Simulation summary

Compound & System & Method & Remark & Result \\
\hline
α-cristobalite SiO₂(101) with 4.9 single Si-OH groups per nm² & reaction O-HfBr3* + H2O → O-HfBr2(OH)* + HBr (co-reactant's ligand exchange; following O-H* + HfBr4 → O-HfBr3* + HBr; the grafted Hf is bonded to one O and one OH of the surface), 1.63 nm² surface cell & rev-vdW-DF2//r²SCAN+rVV10 & not checked against measurements & reactant adsorption energy (negative if bound) -0.91 eV; reaction energy ΔE, separated reactants → separated products 0.18 eV; reaction energy from separated reactants to adsorbed products, before desorption 0.02 eV; E_des of the gaseous product 0.16 eV \\
InGaZnO₄ quenched into the amorphous state at 270 K ps⁻¹ & In atom (neighbours O at 2.06, 2.09 and 2.19 Å; nearest metal In at 3.02 Å; 2.47 Å from the defect) with the most spin in its sphere at an O vacancy holding one H (charge 0; as H on metal; the missing O was bonded to 2 In and 2 Zn; nearest metals Zn at 1.9 Å, In at 2.0 Å, In at 2.5 Å, Zn at 2.8 Å and In at 3.5 Å) & r2SCAN meta-GGA & not checked against measurements; a learned potential made the glass; this method's Ga and In couplings were 30 to 70% too small in two measured radicals; the isotropic part lacks core polarization; this form is never the stable one in HSE06 & A_iso(¹¹⁵In) 4487 MHz; smallest-magnitude principal value of the ¹¹⁵In hyperfine tensor 4384 MHz; ¹¹⁵In hyperfine coupling tensor principal component (intermediate in magnitude) 4386 MHz; principal ¹¹⁵In hyperfine coupling constant of greatest magnitude 4690 MHz \\